Calculated properties

* LaNdWO₆ (I4₁cd, #110), (112) surface plane: DFT-r2SCAN surface energy γ 0.79 J/m2
* Sc₃Ga₅O₁₂ (P2₁/m, #11): DFT-HSE06 calculated band gap 4.75 eV
* CaHfAs₂ (R3̄m, #166): DFT-r2SCAN average volume per atom 22.8 Å^3/atom
* Pb2O3 (P21/c), (20-1) surface: DFT-r2SCAN surface energy γ 0.51 J/m2